Calculated properties

Formula & Symmetry & lab value & Method & Result \\
\hline
Bi4Ta2O11 & P-1 & Bi4Ta2O11 (phase not stated): density = 9.306 g/cm³ (from XRD lattice parameters) & r2SCAN meta-GGA & density 9.22 g/cm³; energy above competing phases -2 meV/atom; cohesive energy 5.41 eV/atom \\
Al3PdLa & I4mm, No. 107 & - & r2SCAN meta-GGA & density 5.30 g/cm³; energy above competing phases -16 meV/atom; cohesive energy 4.51 eV/atom; states at Fermi level 0.47 per eV per atom \\
Cs2As3 & Fmmm & - & r2SCAN meta-GGA & density 4.02 g/cm³; energy above competing phases -39 meV/atom; cohesive energy 2.59 eV/atom \\
CoCaSi2 & P2_1/m, No. 11 & - & r2SCAN meta-GGA & density 3.93 g/cm³; energy above competing phases 17 meV/atom; cohesive energy 4.56 eV/atom; states at Fermi level 0.31 per eV per atom \\
Co6La12Li & Im-3, No. 204 & - & r2SCAN meta-GGA & density 6.26 g/cm³; energy above competing phases 57 meV/atom; cohesive energy 4.06 eV/atom; states at Fermi level 0.90 per eV per atom \\
Co3Fe2Si & P-3m1, No. 164 & - & r2SCAN meta-GGA & density 7.85 g/cm³; energy above competing phases 15 meV/atom; cohesive energy 5.03 eV/atom; states at Fermi level 0.22 per eV per atom \\
Ti3WC4 & I4/mmm & - & r2SCAN meta-GGA & density 7.71 g/cm³; energy above competing phases 15 meV/atom; cohesive energy 7.35 eV/atom; states at Fermi level 0.27 per eV per atom \\
KAuO2 & Pmmm & density = 7.06 g/cm³ (X-ray powder diffraction) & r2SCAN meta-GGA & density 7.01 g/cm³; energy above competing phases 7 meV/atom; cohesive energy 3.37 eV/atom \\
beta-MoB & - & density = 8.4 g/cm³ (β) & r2SCAN meta-GGA & density 8.61 g/cm³; energy above competing phases 12 meV/atom; cohesive energy 6.42 eV/atom; states at Fermi level 0.43 per eV per atom \\
Ga3ZrY & Cmcm, No. 63 & - & r2SCAN meta-GGA & density 6.43 g/cm³; energy above competing phases 28 meV/atom; cohesive energy 4.39 eV/atom; states at Fermi level 0.39 per eV per atom \\
Bi2SrO6 & P-31m, No. 162 & - & r2SCAN+rVV10 & density 7.03 g/cm³; energy above competing phases 34 meV/atom; cohesive energy 4.23 eV/atom \\
BeY2CaO5 & P2_1/c, No. 14 & - & r2SCAN meta-GGA & density 5.00 g/cm³; cohesive energy 6.58 eV/atom \\